formula & system & theory & remark & highest occupied eigenvalue aligned to the electrostatic vacuum potential on the atom's side [eV] & lowest unoccupied level relative to vacuum on the atom side [eV] \\
\hline
single Na atom on unsupported pristine trigonal-prismatic (1H) monolayer WSe$_2$ at 6% equibiaxial tensile strain & adsorption geometry, 81-atom sheet under periodic boundary conditions & r2SCAN+rVV10 & the spin state depends on the k-mesh & -4.04 & -3.94 \\